Calculated properties

At the SG4 level, Ba3SrPt3 (space group R-3) shows a DOS near EF (about ±0.4 eV) of 0.491 states/eV per atom. At the PBEsol level, AlGaSiO5 (space group Cmc2_1) shows a CBM effective mass of 0.40 m_0. According to PET-OMat-S (machine-learned potential), In-site Pb (site 1 of 2) in ScIn4GaN6 (space group P3) (on 1 of 12 sublattice sites) has an energy of substitution of 1.77 eV. At the optPBE-vdW level, Bi substituting for Si in SiSb4Te7 (space group P-3m1) (1 in 4) shows an energy of substitution of -0.35 eV. At the PBEsol level, the (10-10) surface plane of In2Sn7 (space group P-31m) (4.9 Å thick) (remark: doubtful: the cells may differ in a second way, such as a distortion that only some of them made, so their differences needn't come from the stated change) shows a DOS near EF (about ±0.2 eV) of 0.590 states/eV per atom. At the r2SCAN level, the (10-10) surface of La3RhAl3Ge2 (space group P-62m) (18.7 Å film) shows a specific surface energy of 0.98 J m-2. At the r2SCAN level, Ti-site Mn in TiZnIn2 (space group P4/mmm) (25% Mn-doped) shows a lattice parameter a of 4.269 Å, a c lattice constant of 4.124 Å, an average distance from the dopant site to its 12 nearest neighbors of 2.983 Å and a lattice volume change on a per-atom basis of 1.349 %. According to SevenNet-0 (machine-learned potential), Zr2N2O (space group I4/mmm) has a C44 of 12.34 GPa, a νH of 0.403, a longitudinal acoustic velocity (polycrystalline average) of 6.396 km/s, a transverse wave speed cT in a polycrystalline solid of 2.584 km/s and a θD from elastic constants of 330.7 K. According to HSE06, O-site P (site 1 of 3) in Ruddlesden–Popper Sr3Ti2O7 (space group I4/mmm) (on 1 of 28 sublattice sites) has an energy of substitution of 7.87 eV. At the HSE06 level, a neutral Mn vacancy in MnZn2O3 (space group Cc) (calculated in a cell of 36 atoms) shows a calculated max. energy gap near EF of 1.779 eV, a calculated HOMO-LUMO energy gap ΔEHL of 1.779 eV, a total magnetization of the cell of 3 μ_B and a maximum local spin moment of 4.475 μ_B. When ZnGa2Se4 (phase not stated) is measured, the band gap is 2.2 eV (298 K, approximate value). At the HSE06 level, zinc gallium selenide (space group P-42m) shows a calculated max. energy gap near EF of 2.178 eV and a calculated HOMO-LUMO energy gap ΔEHL of 2.178 eV. At the WC level, Li2CaGe (space group Fm-3m) shows a DOS near EF (about ±0.2 eV) of 0.074 states/eV per atom.